formula & symmetry & functional & result \\
\hline
AlInLa & Immm, No. 71 & r²SCAN & nearest neighbours (Al–Al) 2.54 Å; nearest neighbours (In–Al) 2.66 Å; nearest neighbours (La–In) 3.45 Å \\
CuAgAu4 & Cmmm & r²SCAN & reflectance (450 nm) 54 %; reflectance (550 nm) 65 %; reflectance (633 nm) 78 %; reflectance (650 nm) 81 % \\